DFT results

| formula | space group | system | method | result |
|---|---|---|---|---|
| Fe3Co3Pt2 | No. 47 | - | optB88-vdW | density of states within about 0.2 eV of the Fermi level 0.984 states/eV per atom; spin polarisation near the Fermi level -59.83 %; largest spin moment on one atom 2.809 μB |
| SnSi4CGe4 | No. 160 | - | PBEsol | density of states within about 0.2 eV of the Fermi level 0.093 states/eV per atom |
| Li2Pb | No. 227 | - | PBE | density of states within about 0.2 eV of the Fermi level 0.450 states/eV per atom |
| ThTc2Si2 | No. 139 | +1.6% biaxial strain in the (001) plane | r²SCAN+SOC | density of states within about 0.2 eV of the Fermi level 0.713 states/eV per atom; mean in-plane stress, positive in tension 2.816 GPa |
| CaMgHfGe2 | No. 65 | +2% biaxial strain in the (001) plane | r2SCAN | density of states within about 0.2 eV of the Fermi level 0.246 states/eV per atom |
| Rb2ZnCoCl6 | No. 164 | - | PBEsol | density of states within about 0.2 eV of the Fermi level 0.688 states/eV per atom; spin polarisation near the Fermi level -99.96 %; largest spin moment on one atom 2.439 μB |
| metallic lead (Pb) | No. 141 | - | r2SCAN | density of states within about 0.2 eV of the Fermi level 0.561 states/eV per atom; mean Fermi velocity 12.57 10⁵ m/s |
| molybdenum monoarsenide (MoAs) | No. 109 | - | PBE | density of states within about 0.2 eV of the Fermi level 0.703 states/eV per atom; mean Fermi velocity 3.423 10⁵ m/s |